Computed values

Compound & Symmetry & Functional & Occupation n_3d per Sc atom & Band center ε_3d − E$_F$ of occupied Sc states [eV] & Occupation n_3d per Ti atom & Band center ε_3d − E$_F$ of occupied Ti states [eV] & Occupation n_5d per Ir atom & Band center ε_5d − E$_F$ of occupied Ir states [eV] \\
\hline
ScTiIr2 & P4/mmm & DFT (r2SCAN) & 1.9 & -3.48 & 2.8 & -3.05 & 8.0 & -3.56 \\